* HfGe deposited on Si (111): r²SCAN with HSE06 band edges n-SBH 0.0401 eV, p-SBH 1.08 eV
* AlGaN2 (010) [Pmc21] [wurtzite (10-10)]/PbSe (100) [Fm-3m] junction: r²SCAN+rVV10 separation work 0.865 J/m2, smallest cross-interface atomic separation 2.43 Å, interface dipole (ID) 0.600 eV
* P41212 SiO2(001) on R3m InSe(0001): r²SCAN+rVV10 with HSE06 band edges VBO (SiO2 − InSe) -3.22 eV, CBO (SiO2 − InSe) 3.22 eV
* vertical PtS2/In2Se3-tet heterostructure of monolayers: HSE06 with r²SCAN's spin-orbit shift theoretical band gap of In2Se3-tet 1.50 eV, theoretical band gap of PtS2 2.62 eV
* NiTe2 (0001) [P-3m1]/Si (111) [Fd-3m] junction: r²SCAN+rVV10 smallest cross-interface atomic separation 2.61 Å
* Pm-3m SmRh(110) on R-3m MoB2(10-11), fit 2: r²SCAN+rVV10 separation work 3.79 J/m2, smallest cross-interface atomic separation 2.08 Å, interfacial contact potential -1.57 eV
* IrTiGe (Pnma): DFT-r2SCAN volume 15.2 Å3/atom
* Cr2AlC (0001) [P63/mmc]/RbTmO2 (10-14) [R-3m] junction, coincidence cell 2: r²SCAN+rVV10 smallest cross-interface atomic separation 2.06 Å, interface dipole (ID) 3.65 eV